DFT results

## CuGe (P6/mmm)
PBE results
density: 6.914 g/cm³
mean distance to the nearest neighbour: 2.584 Å
lattice constant a: 5.189 Å
lattice constant c: 4.207 Å
mean distance from the Cu site to its 10 nearest neighbours: 2.590 Å

## zinc-blende GaN (F-43m)
LDA results
density: 6.275 g/cm³
mean distance to the nearest neighbour: 1.931 Å
lattice constant a: 4.459 Å
shortest distance from Ga to another atom: 1.931 Å
experiment: density 6.095 g/cm³ (zincblende), a = 4.52 Å (cubic, 300 K)

## FeMn (Pm-3m)
PBEsol results
density: 8.636 g/cm³
mean distance to the nearest neighbour: 2.401 Å
lattice constant a: 2.772 Å
mean distance from the Mn site to its 8 nearest neighbours: 2.401 Å

## BaNa4N2 (I4_1/amd)
PBE results
density: 2.720 g/cm³
mean distance to the nearest neighbour: 2.466 Å
lattice constant a: 4.571 Å
lattice constant c: 30.07 Å
mean distance from the Na site to its first shell of neighbours: 2.529 Å